Q: What does PBE0-D3(BJ)//ωB97X-D3(BJ) give for gaseous Ir(OH)2⁻ (triplet, anion of: dihydroxoiridium) (remark: the singlet is spin-contaminated, so the true gap is probably about twice this)?
A: The electronic energy difference (singlet minus triplet) is 0.24 eV.

Q: What does B2GP-PLYP-D3(BJ)//ωB97X-D3(BJ) give for gaseous Mo(MeCp)⁺ (triplet, cation of: (methylcyclopentadienyl)molybdenum) (remark: the singlet is spin-contaminated, so the true gap is probably about twice this)?
A: The electronic energy difference (singlet minus triplet) is 0.31 eV.

Task: estimate the B2GP-PLYP-D3(BJ)//ωB97X-D3(BJ) result for gaseous IrI2⁻ (triplet, anion of: iridium diiodide) (remark: the singlet is spin-contaminated, so the true gap is probably about twice this).
Answer: electronic energy difference (singlet minus triplet) 0.42 eV

Q: What does ωB97M-V//ωB97X-D3(BJ) give for gaseous ZrCpF (name: (cyclopentadienyl)fluorozirconium) (remark: the singlet is spin-contaminated, so the true gap is probably about twice this)?
A: The electronic energy difference (singlet minus triplet) is 0.11 eV.